First-principles data

OFR2 run on tetragonal Hf4Pd (space group I4/mmm) finished: enthalpy of formation = -0.27 eV atom⁻¹
r²SCAN run on tetragonal Mg6AuZn (space group I4/mmm) finished: enthalpy of formation = -0.17 eV atom⁻¹
optB88-vdW run on monoclinic Re3S3Se2Te (space group Cm) (remark: doubtful: it includes the strain energy of another functional's geometry) finished: enthalpy of formation = -0.25 eV atom⁻¹
SevenNet-0 (machine-learned potential) run on rhombohedral RbYIn2Br6 (space group R3) finished: enthalpy of formation = -1.52 eV atom⁻¹
HSE06 run on tetragonal Ca3Hf2O7 (space group I4/mmm) finished: enthalpy of formation = -3.24 eV atom⁻¹
MACE-MPA-0 (machine-learned potential) run on rhombohedral YTa3Al8 (space group R3m) finished: enthalpy of formation = -0.25 eV atom⁻¹
PBEsol run on tetragonal LaMnGa (space group P4/nmm) (remark: not the ground state) finished: enthalpy of formation = -0.22 eV atom⁻¹
LDA run on YSc2In3Te6 (space group C2/m) (remark: doubtful: it includes the strain energy of another functional's geometry) finished: enthalpy of formation = -0.84 eV atom⁻¹
HSE06 run on In2Si2O7 (space group P21/c) finished: enthalpy of formation = -2.35 eV atom⁻¹
r²SCAN+SOC run on orthorhombic Mg4ZnS4Te (space group Imm2) (remark: doubtful: it includes the strain energy of another functional's geometry) finished: enthalpy of formation = -1.36 eV atom⁻¹
HSE06 run on rhombohedral Ti2SiO (space group R3m) finished: enthalpy of formation = -1.41 eV atom⁻¹
PET-OMat-S (machine-learned potential) run on hexagonal CaYPt4In2 (space group P-6m2) finished: enthalpy of formation = -0.85 eV atom⁻¹
PBEsol run on rhombohedral Cd7S2Se3Te2 (space group R3m) finished: enthalpy of formation = -0.51 eV atom⁻¹
HSE06 run on tetragonal Zr2TiSn (space group P4/mmm) (remark: doubtful: it includes the strain energy of another functional's geometry) finished: enthalpy of formation = -0.33 eV atom⁻¹
r²SCAN run on rhombohedral PbB2HfSe6 (space group R-3) finished: enthalpy of formation = -0.56 eV atom⁻¹
PBEsol run on cubic Mg7Ga (space group Fm-3m) finished: enthalpy of formation = -0.02 eV atom⁻¹
r²SCAN+rVV10 run on orthorhombic Sr2MnO3 (space group Immm) finished: enthalpy of formation = -2.74 eV atom⁻¹
rev-vdW-DF2 run on Ge8S3SeTe4 (space group R-3m) finished: enthalpy of formation = -0.25 eV atom⁻¹
HSE06 run on tetragonal YRu2Ga2C (space group P4/mmm) finished: enthalpy of formation = -0.54 eV atom⁻¹
WC run on hexagonal Zr2CSb (space group P6_3/mmc) (remark: doubtful: it includes the strain energy of another functional's geometry) finished: enthalpy of formation = -0.91 eV atom⁻¹
r²SCAN run on cubic PdNiIn2 (space group Fm-3m) finished: enthalpy of formation = -0.31 eV atom⁻¹
HSE06 run on tetragonal SrCo2Sn2 (space group I4/mmm) finished: enthalpy of formation = 0.04 eV atom⁻¹
r²SCAN+SOC run on rhombohedral NaBa2AgBr6 (space group R3) finished: enthalpy of formation = -2.02 eV atom⁻¹
SCAN+rVV10 run on Hg5SeTe4 (space group Imm2) finished: enthalpy of formation = -0.15 eV atom⁻¹